crystal & space group & system & theory & remark & result \\
\hline
ordered Sn$_{0.25}$Si$_{0.375}$Ge$_{0.375}$ & Pm, monoclinic & uniaxially strained by +1% along [001] & r²SCAN & - & lowest zone-centre optic mode frequency (negative when imaginary) 48.53 cm⁻¹ \\
lead titanium oxide (PbTiO$_{3}$) & P2$_{1}$/m, monoclinic & - & GGA-PBEsol & - & lowest zone-centre optic mode frequency (negative when imaginary) 43.90 cm⁻¹ \\
sulfuric anhydride (SO$_{3}$) & P2$_{1}$/c, monoclinic & (010)-plane biaxial strain: +3% & r²SCAN+D3(BJ) & - & lowest zone-centre optic mode frequency (negative when imaginary) 38.86 cm⁻¹ \\
AgCuMn$_{2}$O$_{4}$ & P$\bar{6}$m2, hexagonal & - & PET-OMat-S (machine-learned potential) & not the ground state & lowest zone-centre optic mode frequency (negative when imaginary) -325.9 cm⁻¹ \\
K$_{3}$La$_{3}$S$_{3}$Te$_{2}$Se & Cm, monoclinic & - & r²SCAN & - & lowest zone-centre optic mode frequency (negative when imaginary) 63.61 cm⁻¹; one-third of the trace of the high-frequency dielectric tensor 4.924; orientationally averaged refractive index in the long-wavelength limit 2.219 \\
YLaAl2O6 & R-3 & - & SevenNet-l3i5 (machine-learned potential) & - & lowest zone-centre optic mode frequency (negative when imaginary) 101.6 cm⁻¹ \\
BaInAu$_{2}$Zn & I$\bar{4}$m2, tetragonal & - & GGA-PBEsol & - & lowest zone-centre optic mode frequency (negative when imaginary) 48.79 cm⁻¹; phonon-limited in-plane resistivity ρ$_{ab}$ at 300 K 22.23 micro-ohm cm; ρ$_{c}$ (phonon-limited, 300 K) 43.64 micro-ohm cm; e-ph coupling constant 0.594; electron MFP at 300 K 5.541 nm \\
BaAgSn3 & I4mm & - & vdW-DF & - & lowest zone-centre optic mode frequency (negative when imaginary) 43.99 cm⁻¹ \\